Simulation summary

* Ta2WMo3C6 (Cm): DFT-PBE min. Mo–1NN distance 2.119 Å, longest Mo bond length in the first coordination shell 2.333 Å
* HfTi₂CrN₄ (Pmmm), +2% biaxial strain in the (001) plane: DFT-PBEsol magnetic moment per atom 0.23 μB/atom